Q: What does PBEsol ΔSCF on r²SCAN geometries give for the gallium–tellurium complex (Ga_As–Te_As) in GaAs (charge -1, atom: As with 4 Ga at 2.43 to 2.48 Å, 4.0 Å from the defect) (remark: such values missed their lab check; one k-point can split like atoms by about 0.3 eV)?
A: The change in arsenic 3d binding energy from its perfect-crystal value is -0.36 eV.